## Zn₂InAl₃O₈ (Cm, No. 8), -4.5% biaxial strain in the (100) plane, other dimensions held
PBE+D3(BJ) results
computed minimum direct energy gap: 2.401 eV

## Al₂PAs (P3m1, No. 156)
GFN1-xTB (tight binding) results
volume per atom: 21.4 A^3/atom

## Li₂AlGa₂As (P3m1, No. 156), +1.5% biaxial strain in the (10-10) plane
PBEsol results
c: 6.870 angstrom
ρ: 3.872 g/cm3
mean NN distance: 2.648 angstrom
shortest Li–neighbor distance in the first coordination shell: 2.757 angstrom
first-shell Li bond distance (max.): 3.105 angstrom
strain perpendicular to the (101̄0) plane: -1.157 %

## GaIn₃O₆ (R3, No. 146)
PBE results
remark: doubtful
directional harmonic mean hole mass ⟨1/mh*⟩⁻¹: 1.726 m₀

## GeSi₂O₆ (C2, No. 5)
PBEsol results
heat of formation: -2.38 eV per atom

## Mn₆IrPd (P6̄m2, No. 187), -1.6% uniaxial strain along [0001]
PET-OMAD-S (machine-learned potential) results
strain energy: 3.881 meV atom⁻¹
uniaxial stress (tension positive): -6.867 GPa

## SnCSi₆ (P4̄2m, No. 111), -1.5% biaxial strain in the (001) plane, other dimensions held
PBEsol results
strain energy: 6.147 meV atom⁻¹
mean in-plane stress (negative in compression): -3.558 GPa

## Cd₂Zn₂Se₃Te (Cm, No. 8), -1.5% biaxial strain in the (001) plane
HSE06@PBE results
computed band-gap energy: 1.05 eV

## Mn₆AgCu₂O₁₂ (P3̄, No. 147)
PBE+U results
a-axis lattice constant: 9.327 angstrom
c: 2.925 angstrom

## Ca₂SiN₂Cl₂ (C2/m, No. 12), at 2 GPa
revPBE results
computed band-gap energy: 2.87 eV

## L10 MnGa (P4/mmm), spins alternating (001) planes
PBEsol results
total magnetic moment per atom: 0.00 μB per atom

## SnSi₅ (P3m1, No. 156), -0.5% biaxial strain in the (0001) plane
GFN1-xTB (tight binding) results
strain energy: 0.592 meV atom⁻¹
mean in-plane stress (negative in compression): -0.784 GPa

## ZrWN₂O₂ (Cm, No. 8)
PBE results
heat of formation: -1.67 eV per atom

## LiRhPtBi (F-43m)
PET-OMAD-S (machine-learned potential) results
frequency of the lowest Γ-point optical mode (negative values denote imaginary frequencies): 98.25 cm⁻¹

## LiCdGa2 (P2/m)
r2SCAN results
N(E) within ~0.4 eV of EF: 0.307 states/eV per atom

## MnFePtNi₅ (Immm, No. 71), +2% uniaxial strain along [001]
PBEsol results
computed band-gap energy: 0.00 eV

## NbV6Ru6B8 (P6/m)
PBE results
volume per atom: 10.6 A^3/atom

## Be₃VO₄ (Pm3̄m, No. 221)
HSE06 results
total magnetic moment per atom: 0.00 μB per atom

## Ba2ZrMoO6 (Fm-3m), -1.2% uniaxial strain along [111]
PBEsol results
computed band-gap energy: 0.00 eV

## CoNiSnSi (P4mm, No. 99), on the lattice of CoNiGeSi
PBE results
average electron speed at the Fermi level: 3.659 10⁵ m/s

## SnS2, sheet
WC+SOC results
computed band-gap energy: 1.53 eV

## TiV₂NbO₈ (Cmm2, No. 35)
LDA results
computed band-gap energy: 0.00 eV

## Ga3Te2S (P-3m1)
SevenNet-l3i5 (machine-learned potential) results
remark: without LO-TO splitting
highest Γ-point phonon frequency: 138 cm⁻¹

## Zn4Se3Te (Cm)
HSE06@PBE results
computed minimum direct energy gap: 1.661 eV